First-principles data

AgInTe2 (R3m) by PBEsol+D3(BJ) => mean density of states in a window of roughly ±0.2 eV centred on E_F 0.171 states/eV per atom, mean Fermi speed 3.782 10⁵ m/s